Simulation summary

gaseous c-C4HF7, name: heptafluorocyclobutane; binary-encounter-Bethe (BEB) theory on G0W0 levels//ωB97X-D3(BJ) (remark: not checked against measurements); electron-impact TICS at 200 eV: 13.1 Å²; electron-impact TICS at 500 eV: 8.69 Å²; electron-impact TICS at 1000 eV: 5.55 Å²
gaseous GaF2(OH), name: difluoro(hydroxo)gallium; binary-encounter-Bethe (BEB) theory on G0W0 levels//ωB97X-D3(BJ) (remark: not checked against measurements); electron-impact TICS at 200 eV: 6.48 Å²; electron-impact TICS at 500 eV: 4.42 Å²; electron-impact TICS at 1000 eV: 2.89 Å²